First-principles data

GGA-PBEsol predicts that Pt2GeSi [Pm] (at 6 GPa) has an average volume per atom of 15.1 A^3/atom. GGA-PBE predicts that ScAlO3 [R3c] (+2.4% uniaxial strain along [11-20]) has a theoretical band-gap energy of 4.56 eV.